Compound	Space group	System	Functional	Remark	Result
dhcp Al	P63/mmc	+1.5% shear, axes [1-100] and [11-20]	EAM (force field)	without LO-TO splitting	maximum zone-center phonon frequency (no LO-TO splitting) 303 cm^-1
ScAl3O6	R3	+3.6% uniaxial strain along [0001]	r²SCAN	-	E_strained − E_unstrained 12.56 meV/atom; applied uniaxial stress (σ > 0 for tension) 12.06 GPa
CrSeTe	P3m1	+0.75% shear, axes [0001] and [11-20]	rev-vdW-DF2	-	average distance from each atom to its closest neighbor 2.544 Å; smallest first-neighbour distance of tellurium 2.716 Å; longest Te bond length in the first coordination shell 2.719 Å
HfGeO4	P-421m	+2.4% (001) biaxial strain	PBEsol	-	reciprocal of the direction-averaged inverse hole effective mass 1.984 m₀; E_strained − E_unstrained 12.96 meV/atom; mean in-plane stress (negative in compression) 7.973 GPa
As2S3	-	sheet, +1% uniaxial strain in its plane, at right angles to a shortest lattice vector	PET-MAD-S 1.6 (machine-learned potential)	doubtful: it relaxed to a cell whose proportions differ from the given one's by over 8%; without LO-TO splitting	maximum zone-center phonon frequency (no LO-TO splitting) 390 cm^-1
ZnSiO3	R32	-	LDA	-	me* 0.32 m₀
KMnSe2	C2/c	-	PBEsol	-	mean atomic volume 26.5 Å^3/atom
Sc3In2N5	R-3m	-1.5% biaxial strain in the (0001) plane	PBEsol	-	me* 0.57 m₀
InGaSb2	P3m1	uniaxial strain ε = +1% along [11-20]	PBEsol	-	frequency of the lowest Γ-point optical mode (negative values denote imaginary frequencies) 29.85 cm^-1
Fe5PtNi4	P4/mmm	+1.8% shear, axes [100] and [001]	PET-OMat-S (machine-learned potential)	-	E_strained − E_unstrained 2.145 meV/atom; τ 2.471 GPa
HgZnS2	R3m	-	LDA	doubtful: the gap is so narrow that the bands may be crossed or inverted	computed min. direct gap 0.117 eV
W3MoSe4Te4	Pmm2	-	PET-MAD-S 1.6+D3(BJ) (machine-learned potential)	-	frequency of the lowest Γ-point optical mode (negative values denote imaginary frequencies) 13.27 cm^-1